DFT results

strontium tellurate [Pbcn], (010) slab by r2SCAN → valence band maximum below the vacuum level 5.69 eV
manganese tantalate [P4_2/mnm], (110) slab by r2SCAN+U → valence band maximum below the vacuum level 6.53 eV
Ag2GeSeS2 [Cmc2_1], (100) slab by r2SCAN → valence band maximum below the vacuum level 5.73 eV
antifluorite K2O [Fm-3m], (111) surface by r2SCAN → valence band maximum below the vacuum level 2.03 eV